SiH3SiH2SiH2* on Co/Si-terminated CoSi(100) bearing 1.3 pre-adsorbed N,N′-diisopropylacetamidinate (iPr-amd) ligands per nm², 1.56 nm² cell, iPr-amd: N,N'-diisopropylacetamidinate
functional: rev-vdW-DF2
shortest interfacial Si–Co bond, adsorbate Si to surface Co: 2.30 Å
minimum Si-Si bond length between adsorbate and surface: 2.33 Å
shortest interfacial H–Co bond, adsorbate H to surface Co: 1.53 Å
longest Si–H bond in the adsorbed species: 1.83 Å
longest Si–Si bond in the adsorbed species: 2.42 Å

SiH3SiH2SiH2 adsorbed on Si-terminated CoSi2(111) precovered with 3.4 ethylcyclopentadienyl (EtCp) per nm², 1.49 nm² cell
functional: rev-vdW-DF2
remark: the layer has a lower arrangement that the search missed
shortest interfacial Si–Co bond, adsorbate Si to surface Co: 2.33 Å
minimum Si-Si bond length between adsorbate and surface: 2.61 Å
longest Si–H bond in the adsorbed species: 1.53 Å
longest Si–Si bond in the adsorbed species: 2.38 Å